crystal & symmetry & system & method & remark & result \\
\hline
tetragonal SrY$_4$Ag$_5$ & P4/mmm & - & PBEsol+SOC & doubtful & density of electronic states g(E) within roughly 0.2 eV on either side of the Fermi level 0.698 states/eV per atom \\
C6H2I2N2O & P212121 & - & rVV10 & - & volume per atom 15.6 Å³ per atom \\
Fe2Ni3Ge & P-3m1 & at 1.5 GPa & DFT-PBEsol & - & ΔV/V -0.807 % \\
Pb2ZnSSe2 & Cmc21 & - & AM05 & - & theoretical band gap E$_g$ 1.23 eV \\
cubic Ti$_6$IrNi & Pm$\bar{3}$ & - & RPA@r2SCAN & - & formation enthalpy -0.33 eV atom⁻¹ \\
Ba3IrO6 & C2/m & -2.4% biaxial strain in the (010) plane & hybrid DFT (HSE06) & - & mean biaxial stress (tension positive) -4.244 GPa \\
Y2Pt4CdGa & P-3m1 & - & PET-OMat-S (machine-learned potential) & - & arithmetic mean of the Voigt and Reuss shear moduli 35.30 GPa; polycrystalline Young's modulus (Hill) 96.37 GPa; elastic stiffness c11 174.2 GPa; elastic stiffness c12 112.1 GPa; elastic stiffness c13 86.70 GPa; elastic stiffness c33 158.6 GPa \\
orthorhombic MnFe$_3$Co$_3$ & Fmm2 & +1.2% uniaxial strain along [010] & DFT (r2SCAN) & - & lattice parameter a 2.844 Å; lattice constant b 4.108 Å; unit-cell edge length c 28.14 Å; density 8.067 g/cc; average nearest-neighbor distance 2.442 Å; shortest Co–X distance (X in the first shell) 2.424 Å \\